Simulation summary

TaVIrPt [Pmmm]
functional: r2SCAN
5d orbital population per Pt atom (occupied states): 8.8
centroid of the occupied Pt 5d PDOS (EF = 0): -4.49 eV

Lu₅Re₂O₁₂ [C2/m]
functional: r2SCAN
2p orbital population per O atom (occupied states): 4.9
centre of gravity of the occupied O 2p states with respect to the top of the valence band: -4.58 eV

CaInGe [C2/m]
functional: r2SCAN
5s orbital population per In atom (occupied states): 1.2
centroid of the occupied In 5s PDOS (EF = 0): -5.89 eV
5p orbital population per In atom (occupied states): 2.2
centroid of the occupied In 5p PDOS (EF = 0): -3.68 eV
4s orbital population per Ge atom (occupied states): 1.5
centroid of the occupied Ge 4s PDOS (EF = 0): -8.46 eV

Ta₂Nb₅Pt [I4/mmm]
functional: r2SCAN
5d orbital population per Ta atom (occupied states): 4.0
centroid of the occupied Ta 5d PDOS (EF = 0): -1.89 eV
4d orbital population per Nb atom (occupied states): 4.3
centroid of the occupied Nb 4d PDOS (EF = 0): -2.01 eV
5d orbital population per Pt atom (occupied states): 8.7
centroid of the occupied Pt 5d PDOS (EF = 0): -4.38 eV

PtAgAu₆ [P4/mmm]
functional: r2SCAN
5d orbital population per Pt atom (occupied states): 9.2
centroid of the occupied Pt 5d PDOS (EF = 0): -2.32 eV
4d orbital population per Ag atom (occupied states): 9.9
centroid of the occupied Ag 4d PDOS (EF = 0): -4.51 eV
5d orbital population per Au atom (occupied states): 9.8
centroid of the occupied Au 5d PDOS (EF = 0): -4.17 eV

NiPdTe₄ [P2/m]
functional: r2SCAN+rVV10
5p orbital population per Te atom (occupied states): 4.1
centroid of the occupied Te 5p PDOS (EF = 0): -3.59 eV

Ag3NiPd3O8 [C2/m]
functional: r2SCAN+U
4d orbital population per Ag atom (occupied states): 9.8
centroid of the occupied Ag 4d PDOS (EF = 0): -3.44 eV
3d orbital population per Ni atom (occupied states): 8.2
centroid of the occupied Ni 3d PDOS (EF = 0): -3.32 eV
4d orbital population per Pd atom (occupied states): 8.0
centroid of the occupied Pd 4d PDOS (EF = 0): -4.39 eV

ZnTaO3 [P-1]
functional: r2SCAN
3d orbital population per Zn atom (occupied states): 9.9
centre of gravity of the occupied Zn 3d states with respect to the top of the valence band: -6.05 eV
5d orbital population per Ta atom (occupied states): 2.3
centre of gravity of the occupied Ta 5d states with respect to the top of the valence band: -4.84 eV
2p orbital population per O atom (occupied states): 5.0
centre of gravity of the occupied O 2p states with respect to the top of the valence band: -3.63 eV